We ran LAK on r2SCAN geometries on an O atom (neighbours In at 2.07 Å (which has 5 O), In at 2.09 Å (6 O), In at 2.14 Å (5 O); 3.36 Å from the defect) at an O vacancy (charge +1; the missing O was bonded to 1 In and 2 Ga; nearest metals Ga at 1.7 Å, In at 2.1 Å, Ga at 2.1 Å, Ga at 3.2 Å and In at 3.2 Å) in amorphous ternary oxide containing indium and gallium in a mole ratio of 3 to 1 (remark: not checked against measurements; a learned potential made the glass; this form is never the stable one in HSE06) and found that its ¹⁷O a_iso is -49.2 MHz, its ¹⁷O hyperfine tensor eigenvalue closest to zero is -39.2 MHz, its principal value of A(¹⁷O) with the second-largest magnitude is -39.3 MHz and its ¹⁷O hyperfine principal value (largest in magnitude) is -69.0 MHz.
When off-center N on the Ta site in TaSi2 (tantalum disilicide) (#180) is calculated with r²SCAN (remark: not checked against measurements), the defect formation energy relative to the lowest-energy N site at the Ta-rich limit where a native defect becomes spontaneous is 3.54 eV, the defect formation energy relative to the lowest-energy N site at the Si-rich limit where a native defect becomes spontaneous is 0.00 eV and the defect formation energy relative to the lowest-energy N site, with chemical potentials halfway between their extremes is 1.16 eV.
We ran PBEsol ΔSCF on r2SCAN geometries on a pair made of a substitutional B dopant and a substitutional Sn dopant (B_Ge–Sn_Ge) in diamond-cubic germanium (#227) (at the measured lattice, charge -1, atom: B with 3 Ge at 2.12 Å and 1 Sn at 2.30 Å, part of the defect) (remark: such values missed their lab check, which had only other elements; one k-point can split like atoms by about 0.3 eV) and found that its B 1s XPS chemical shift vs. B on the Ge site (q = -1) is -0.15 eV.
When a C atom (in C5H9O2; bonded to H, O and 2 C) of reacted acetylacetone (enol) (turned into C5H9O2 (with H from the slab, on Si)) on Si0.5Ge0.5(100)-(2×1) slab whose dimer atoms each carry one H (surface coverage 0.82 nm⁻²) is calculated with HSE06 ΔSCF on r2SCAN+rVV10 geometries (remark: one random arrangement of the alloy; other products may be lower), the C 1s binding energy (referenced to the vacuum level of the adsorbate-free surface, calibrated to one measured line) is 291.01 eV.
When tricarbonyl(cycloheptatriene)molybdenum adsorbed on non-crystalline Si3N4 with 4.3 surface NH2 and 4.3 surface NH per square nanometer (1.16 nm² supercell) is calculated with transition-state theory on HSE06-D3(BJ)//r2SCAN+rVV10 (remark: not checked against measurements; one patch of a glass that a learned potential made; the slab has a lower form), the activation energy of non-dissociative desorption at 250 °C (Arrhenius) is 0.92 eV, the log10 of the rate coefficient for molecular desorption in s⁻¹ at 150 °C is 6.8, the log10 of the rate coefficient for molecular desorption in s⁻¹ at 250 °C is 9.0, the log10 of the rate coefficient for molecular desorption in s⁻¹ at 350 °C is 10.4 and the log10 of the rate coefficient for molecular desorption in s⁻¹ at 450 °C is 11.3.
When initially clean GaN(10-10) with 2.0 nm⁻² of N replaced, each by 3 Cl (0.99 nm² surface cell) is calculated with r2SCAN+rVV10, the E_v of the slab's upper half relative to E_vac is -7.83 eV and the LUMO energy of the top half of the slab with respect to the vacuum level is -4.73 eV.
When the gas-phase reaction ZrCl3(NH2) → ZrCl2(NH2) + Cl is calculated with a collision-limit estimate on r2SCAN-D4//PBE0-D3(BJ) (remark: not checked against measurements), the log10 of the upper limit to the high-pressure-limit rate constant (s⁻¹) at 200 °C is -37.3, the log10 of the upper limit to the high-pressure-limit rate constant (s⁻¹) at 300 °C is -28.0 and the log10 of the upper limit to the high-pressure-limit rate constant (s⁻¹) at 400 °C is -21.4.
We ran r²SCAN on Co diffusing by the vacancy mechanism in Ru (ruthenium metal) (#194) (occupying the Ru lattice site, associated with a missing Ru atom) and found that its QTAIM charge of Co in the ground-state configuration is 0.22 e, its Co magnetic moment in the lowest-energy configuration is 1.74 μB, its defect-induced volume change upon relaxation, lowest-energy state is -6.1 Å³ and its nearest cobalt-ruthenium separation in the lowest-energy state is 2.60 Å.
We ran LAK on r2SCAN geometries on an O atom (bonded to 2 Ga and 1 Zn; 3.09 Å from the defect) at an O vacancy (charge 0; the missing O was bonded to 2 Ga and 1 Zn; nearest metals Zn at 1.6 Å, Ga at 1.6 Å, Ga at 2.7 Å, Zn at 3.7 Å and Ga at 3.7 Å) in amorphous ternary oxide containing gallium and zinc in a mole ratio of 1 to 1 (remark: such values missed their lab check; a learned potential made the glass) and found that its ¹⁷O quadrupole coupling C_Q (eQV_zz/h) is 3.97 MHz.
When gaseous WF5(NH2)⁺ (doublet, cation of: amidopentafluorotungsten) is calculated with ωB97X-D3(BJ), the largest F–W–N bond angle is 180 °.
When a C atom (in C3H9Si; bonded to 3 H and Si; one of 3 alike) of the adsorbed product of the step O-H* + SiMe3(NMe2) → O-SiMe3* + HNMe2 on α-quartz SiO2(0001) with a geminal silanol density of 9.7 nm⁻² (surface coverage 0.70 nm⁻²) is calculated with PBEsol ΔSCF on r2SCAN+rVV10 geometries (remark: its lab check passed, but had no case like this; the product may have lower forms), the C 1s binding energy (referenced to the vacuum level of the adsorbate-free surface, calibrated to one measured line) is 289.65 eV.
We ran r2SCAN-D4//ωB97X-D3(BJ) on gas-phase SnCl3 fragmenting into SnCl2 and atomic chlorine (remark: not checked against measurements) and found that its bond dissociation energy at 0 K is 2.01 eV.